Calculated properties

Calculations on Li substituting for Zn (site 3 of 3) in SrZn3 (C2/m) (1 in 27) with r2SCAN meta-GGA yield a substitution energy of 0.2 eV.
Calculations on N on the S site (N_{S}) (3-fold site) in Hf₅S₈ (R3̄m) (1 out of 16) with r2SCAN meta-GGA yield a substitution energy of 0.2 eV.
Calculations on O on the N site (O_{N}) (next to 4 Al and 2 In) in Sc₂InAl₃N₆ (Pmm2) (1 out of 24) with MACE-MPA-0 (machine-learned potential) yield a substitution energy of -3.0 eV.
With SevenNet-l3i5 (machine-learned potential), we obtain for Sb substituting for Se (5-fold site) in RbKFe2Se4 (C2) (1 in 16) a substitution energy of 1.2 eV.
Calculations on Ta on the Nb site (Ta_{Nb}) (site 1 of 2) in Nb₃CN₂ (R32) (1 out of 24) with r2SCAN+SOC (remark: doubtful: it includes the strain energy of another functional's geometry) yield a substitution energy of 0.1 eV.
Calculations on Cl on the F site (Cl_{F}) (site 1 of 2) in a sheet of PdTaF₆ (1 out of 24) with r2SCAN meta-GGA yield a substitution energy of 1.9 eV.
Calculations on Rh on the Pd site (Rh_{Pd}) (4-fold site) in Pd₂Si (P31m) (1 out of 18) with AM05 (remark: doubtful: it includes the strain energy of another functional's geometry) yield a substitution energy of 0.0 eV.
With MS0, we obtain for Zr on the Hf site (Zr_{Hf}) (site 4 of 4) in Hf₇C₃ (R3̄m) (1 out of 28) (remark: doubtful: it includes the strain energy of another functional's geometry) a substitution energy of 0.0 eV.
Calculations on a substitutional Si dopant (Si_{Pt}) in fcc Pt (1 out of 27) with HSE06 hybrid DFT (remark: doubtful) yield a substitution energy of -1.9 eV.
With MS1, we obtain for S on the Te site (S_{Te}) in SbTeBr (P3m1) (1 out of 9) (remark: doubtful: it includes the strain energy of another functional's geometry) a substitution energy of 0.0 eV.
Calculations on Ti on the Zr site (Ti_{Zr}) in Hf₆Zr₂Mn (P6̄2m) (1 out of 6) with r2SCAN meta-GGA yield a substitution energy of -0.1 eV.
With PET-MAD-S 1.6 (machine-learned potential), we obtain for Rb substituting for Ba (10-fold site) in Ba2GeBi2 (C2/m) (1 in 12) a substitution energy of 1.5 eV.
Calculations on Hg substituting for Zn (site 2 of 2) in CdZn2Te3 (C2221) (1 in 8) with DFT-LDA yield a substitution energy of 0.6 eV.
With HSE06 hybrid DFT, we obtain for F on the Cl site (F_{Cl}) (site 4 of 4) in KMo₂O₂Cl₇ (C2/c) (1 out of 14) a substitution energy of -1.9 eV.
With r2SCAN meta-GGA, we obtain for Cu on the Mn site (Cu_{Mn}) in a sheet of HMnCl₃ (1 out of 6) (remark: not the ground state) a substitution energy of 2.8 eV.
With DFT (PBEsol), we obtain for Mn on the Li site (Mn_{Li}) (3-fold site) in Li₂TiTeO₆ (R3) (1 out of 8) a substitution energy of 2.3 eV.
Calculations on Mg on the In site (Mg_{In}) in PdIn (Pm3̄m) (1 out of 16) with MACE-MPA-0 (machine-learned potential) yield a substitution energy of -0.8 eV.
With PET-MAD-S 1.6 (machine-learned potential), we obtain for Si on the Ge site (Si_{Ge}) in BaIrGe (P4/nmm) (1 out of 16) a substitution energy of -0.5 eV.
Calculations on Co on the Pd site (Co_{Pd}) in PdAl (P2₁3) (1 out of 16) with r2SCAN-L (remark: doubtful: it includes the strain energy of another functional's geometry) yield a substitution energy of 1.2 eV.
Calculations on Pb on the In site (Pb_{In}) in Hf₂Ir₂Co₂InGa (P4̄m2) (1 out of 4) with PET-OMat-S (machine-learned potential) yield a substitution energy of 1.3 eV.
With HSE06 hybrid DFT, we obtain for Cd on the Ga site (Cd_{Ga}) in ZrAuGa₂ (P4/mmm) (1 out of 16) (remark: doubtful) a substitution energy of 0.7 eV.
Calculations on Ta on the Hf site (Ta_{Hf}) in HfPt₃Pd₄ (C2/m) (1 out of 4) with r2SCAN meta-GGA yield a substitution energy of 1.2 eV.
Calculations on vanadium on the Ti site (site 2 of 5) in HfTi₅N₄O₆ (Cm) (1 out of 15) with HSE06 hybrid DFT yield a substitution energy of 1.8 eV.
With r2SCAN meta-GGA, we obtain for Pt substituting for Cu (site 4 of 4) in Ag3Cu2 (P4mm) (1 in 16) a substitution energy of -0.7 eV.